Simulation summary

Co<sub>3</sub>Pd<sub>3</sub>Si<sub>2</sub>Ge (Pm) (shear strain of +2.25% between the [001] and [010] directions) was studied in PBEsol, where its net magnetic moment μ equals 0.22 μ_B/atom.
Fe<sub>2</sub>OS (R3m) was studied in PBEsol, where its net magnetic moment μ equals 0.00 μ_B/atom.
CoRh (Fd-3m) was studied in RPBE, where its net magnetic moment μ equals 1.14 μ_B/atom.
Within r2SCAN, TiCaAsBr (Pmm2) is found to have a net magnetic moment μ of 0.50 μ_B/atom.